Calculated properties

compound & space group & method & formation energy [eV per atom] \\
\hline
ZrSi2N4 & P21/m, monoclinic & PET-MAD-S 1.6+D3(BJ) (machine-learned potential) & -1.35 \\